First-principles data

- amorphous SiO2 with 4.1 OH per nm², reaction O-H* + Hf(NMe2)4 → O-Hf(NMe2)3* + HNMe2 (Hf(NMe2)4 = tetrakis(dimethylamido)hafnium) at a full inhibitor layer of 2,2,6,6-tetramethyl-3,5-heptanedione (enol) (bound by Hthd + OH* → C11H19O2* + H2O; 1.4 per nm²), 1.45 nm² cell: r2SCAN+rVV10 (remark: not checked against measurements; one patch of a glass that a learned potential made; the reference layer relaxed to a lower form; the slab has a lower form) ΔE$_{rxn}$ (separated reactants → adsorbed products) -0.60 eV, reaction energy to the fully separated products, referenced to the separated reactants -0.61 eV
- c-[CCCH$_2$CH$_2$CCHCH$_2$CH]* + O* → c-[CCCH$_2$CH$_2$CCCH$_2$CH]* + OH* on Rh(211): RPBE//rev-vdW-DF2 (remark: not checked against measurements) energy of reaction with all species adsorbed separately -0.55 eV
- Ru(0001) with 4.0×10¹⁴ F/cm² on its terrace, etch step *RuO2 + *F → RuO2F(g) (the Ru is an adatom, and takes F from the terrace), A = 1.01 nm² per surface cell: r2SCAN+rVV10 (remark: not checked against measurements; a structure isn't fully relaxed) ΔE$_r$ for forming the adsorbed products, before they desorb 0.35 eV
- bare Mo(110), reaction NH2* → NH* + H* (ligand's decomposition on a metal; following NH3 → NH2* + H), 1.12 nm² cell: RPBE//r2SCAN+rVV10 (remark: not checked against measurements) reaction energy -0.74 eV, reaction energy to the product, at the best site found -0.81 eV
- amorphous Si$_3$N$_4$, surface groups: 4.3 NH$_2$/nm² + 4.3 NH/nm², reaction Hhfac → hfac* + H* (by O-H scission, opening one of the surface's Si-N bonds; Hhfac = hexafluoroacetylacetone (enol)), slab cell with a surface area of 1.16 nm²: rev-vdW-DF2//r2SCAN+rVV10 (remark: not checked against measurements; its edge-sharing tetrahedra may be unusually reactive; one patch of a glass that a learned potential made; the slab has a lower form) ΔE$_{rxn}$ (separated reactants → adsorbed products) -0.67 eV
- bare W(110), reaction Hf(NEtMe)4 → Hf(NEtMe)3* + NEtMe* (Hf(NEtMe)4 = tetrakis(ethylmethylamido)hafnium) at a full inhibitor layer of ethanol (bound by EtOH → C2H5O* + ½ H2; 6.7 per nm²), less one molecule per cell,, 1.48 nm² cell: r2SCAN+rVV10 (remark: not checked against measurements; a product has no bond to the surface, and might desorb; the reference layer relaxed to a lower form) ΔE$_{rxn}$ (separated reactants → adsorbed products) 1.44 eV
- reaction cyclo[CH(SiH2)CHCHCHCH]* → cyclo[CH(SiH)CHCHCHCH]* + H* on Si-terminated hexagonal MoSi2(10-11): r2SCAN+rVV10//rev-vdW-DF2 (remark: not checked against measurements) energy of reaction with all species adsorbed separately -0.62 eV
- amorphous Al2O3 with 7.2 OH per nm², reaction [C4H10N]* + MoO2Cl2 → Cl* + [C4H10N]MoO2Cl at a full inhibitor layer of butylamine (bound by BuNH2 + OH* → C4H10N* + H2O; 3.6 per nm²), 1.11 nm² cell: optB88-vdW//r2SCAN+rVV10 (remark: not checked against measurements; one patch of a glass that a learned potential made; the separated products may be too high; the slab has a lower form) reaction energy to the fully separated products, referenced to the separated reactants 0.08 eV
- (100)-(2×1) Si$_{0.5}$Ge$_{0.5}$ with one H on each dimer atom, etch step (*Ge)(*Si)SiH2 + H(g) → (*Si)SiH3 + *Ge• (H• breaking the Si-Ge back bond, from the Si side; once the site has reacted with 1 H2), Si site starting with two Si–H bonds (1.49, 1.49 Å), one Si–Si bond (2.35 Å) and one Si–Ge bond (2.39 Å), 1.22 nm² periodic cell: HSE06-D3(BJ)//r2SCAN+rVV10 with a CCSD(T) cluster correction (remark: not checked against measurements; one random arrangement of the alloy) reaction energy with the separated reactants as the zero of energy -1.12 eV
- a-HfO$_2$ (6.7 OH/nm²), reaction Hf(NMe2)4 → HfC8H24N4(H)* (in which the surface's O-H bond parts, with what it took from the surface in brackets; Hf(NMe2)4 = tetrakis(dimethylamido)hafnium) at a full inhibitor layer of methanesulfonic acid (bound by MeSO3H + OH* → CH3SO3* + H2O; 4.2 per nm²), less one molecule per cell,, slab cell with a surface area of 1.19 nm²: optB88-vdW//r2SCAN+rVV10 (remark: not checked against measurements; one patch of a glass that a learned potential made; the reference layer relaxed to a lower form) ΔE$_{rxn}$ (separated reactants → adsorbed products) -1.29 eV
- elementary step SiFCH$_3$* + * → CH$_3$* + SiF* on Si-terminated Mo$_3$Si(110): optB88-vdW//rev-vdW-DF2 (remark: not checked against measurements) energy of reaction with all species adsorbed separately 0.20 eV
- Hf$_2$Si$_2$O$_5$N$_2$ in the amorphous state, reaction Hf-O + HF → Hf-F + H-O of one molecule with one Hf-O bond, one bond chosen for product stability, 1.96 Å long, coordination 6 O at the attacked Hf and 2 Hf at the leaving O, angle at that O 147°: r2SCAN on r2SCAN+rVV10 geometries (remark: the same calculation in r2SCAN+rVV10 missed its lab check on reaction energies; a learned potential made the glass; other bonds change too; the search is unsure in glasses with a metal; the molecule splits at another bond first; the attacked bond doesn't fully break) Δ$_r$E relative to the infinitely separated molecule and glass, negative if exoergic -2.48 eV
- reaction Al(CH3CH(CH2)CH3)2* → Al(CH3CH(CH2)CH3)* + CH3CH(CH2)CH3* on Al-terminated θ-CuAl2(001): rev-vdW-DF2 (remark: this method puts whole depositions too far uphill) energy of reaction with all species adsorbed separately -0.12 eV
- a-Ta$_2$O$_5$ (4.7 OH/nm²), reaction [C6H5N]H* + Hf(NMe2)4 → [C6H5N]Hf(NMe2)3* + HNMe2 (Hf(NMe2)4 = tetrakis(dimethylamido)hafnium) at a full inhibitor layer of aniline (bound by aniline + OH* → C6H6N* + H2O; 3.9 per nm²), less one molecule per cell,, slab cell with a surface area of 1.27 nm²: optB88-vdW//r2SCAN+rVV10 (remark: not checked against measurements; one patch of a glass that a learned potential made; the slab has a lower form) ΔE$_{rxn}$ (separated reactants → adsorbed products) -0.70 eV, reaction energy to the fully separated products, referenced to the separated reactants -0.31 eV
- reaction Zn(C2H5)(acac)* → Zn(acac)* + C2H5* on Ir(111), acac: acetylacetonate: optB88-vdW//rev-vdW-DF2 (remark: this method puts whole depositions too far uphill) energy of reaction with all species adsorbed separately -0.29 eV
- formation of adsorbed EtCp and SiCl$_2$ from adsorbed cyclo[C(CH$_2$CH$_3$)(SiCl$_2$)CHCHCHCH] on nickel-terminated delta-Ni$_2$Si(100) (axis convention b < a < c): r2SCAN+rVV10//rev-vdW-DF2 (remark: not checked against measurements) energy of reaction with all species adsorbed separately -0.22 eV